Calculated properties

With r2SCAN+rVV10, we obtain for a top Ni atom (originally bonded to 5 O) carrying 2 Cl and 2 CO (the surface has 2 H on its O atoms) on unpassivated NiO(100) surface (1.38 nm² slab cell) (remark: a state may be metastable; another spin state is close in energy; electrons also move or pair) a Ni Bader charge of 0.86 e, a summed ligand Bader charge of -1.58 e, a displacement of the Ni atom away from the surface of 2.26 Å, a shortest bond length between the Ni atom and the surface of 2.13 Å and a number of remaining Ni–surface bonds of 1.
With rev-vdW-DF2, we obtain for the reaction MoO2Cl2* → MoOCl2* + O* on Si-terminated tetragonal MoSi2(112) precovered with 5.6 I per nm² (1.24 nm² cell) (remark: the surface itself rearranges; the layer rearranges into a higher form than its reference, and a lower one may exist; the search may have missed a lower arrangement of the layer) a Mo-O bond length in the transition state (breaking bond) of 2.56 Å, a ν‡ (magnitude of the imaginary frequency, fixed slab) of 219 cm⁻¹, a q_Bader(ads) at the TS of -3.11 e and a zero-point energy contribution to the forward activation barrier of -0.02 eV.
With r2SCAN meta-GGA, we obtain for an O atom (bonded to 1 In, 2 Ga and 1 Zn; 2.48 Å from the defect) at an O vacancy holding one H (charge -1; as H on metal; the missing O was bonded to 1 In, 1 Ga and 1 Zn; nearest metals Ga at 1.7 Å, Zn at 1.7 Å, In at 2.4 Å, Ga at 2.6 Å and In at 2.9 Å) in amorphous-phase InGaZnO4 (remark: not checked against measurements; a learned potential made the glass; it may ionize in a larger cell; metals trap two of the electrons, and in HSE06 such forms are almost never as stable as charge +1; without the cell's charged background, about 0.2 eV higher per unit of positive charge; with the core hole its sign may differ) an O 1s XPS binding energy shift (initial-state approximation) referenced to the mean of all O sites in the defect-free film of -0.27 eV and a ΔE_B(O 1s, initial state) with respect to the same site in the defect-free cell of -0.23 eV.
With HSE06 on r2SCAN geometries, we obtain for MgZnO2 (Pmc21) with W on 6.25% of the Zn sites (1.3×10²¹ cm⁻³) (ordered alloy, periodic array of neutral dopants, at the undoped r2SCAN lattice, site symmetry 1, no spin-orbit coupling) (remark: not checked against measurements; another form is close in energy, and other methods may prefer it) a calculated mean position of the second-lowest majority-spin-channel impurity band within the gap with respect to the valence-band top of 2.44 eV, a calculated second-lowest majority-spin in-gap impurity band bottom above the VBM of 2.24 eV, a calculated top edge of the second-lowest spin-majority impurity band in the band gap relative to the valence band maximum of 2.49 eV, a filling of the second-lowest majority-spin impurity band in the gap of 100 %, a fraction on the tungsten atom of the second-lowest majority-spin impurity band in the gap of 31 % and a contribution of the neighbors of W to the second-lowest majority-spin impurity band in the gap of 21 %.